Simulation summary

compound & symmetry & case & method & average outward breathing displacement of the defect's nearest neighbours [Å] & largest displacement of a host atom [Å] \\
\hline
Nb5TaAsP5 & Cm & neutral As-on-Nb antisite (site 5 of 5), 36-atom simulation cell & PBEsol & 0.051 & 0.103 \\